First-principles data

Q: What does TPSS give for InAl$_2$N$_3$ in Imm2, No. 44 (remark: doubtful: it includes the strain energy of another functional's geometry)?
A: The formation energy is -0.92 eV per atom.